DFT results

DFT-r2SCAN predicts that GdNpO4 (space group P4/mmm) has an effective mass of holes in the a–b plane of 3.8 m_0 and a hole effective mass along the c axis of 6.8 m_0.
DFT-r2SCAN gives RbLu2CuSe3S (space group Cmcm) a hole mass along the a-axis of 0.71 m_0, a hole effective mass along the c axis of 1.1 m_0 and a b-axis hole mass m_h,b of 2.9 m_0.